Simulation summary

When Ca4Ir2InGaN2 (I4/mmm) is calculated with MACE-MPA-0 (machine-learned potential) (remark: doubtful: the cell and its end members may not have kept one structure), the ΔE_mix vs. P4/mmm Ca2IrInN and P4/mmm Ca2IrGaN is 4.042 meV/atom.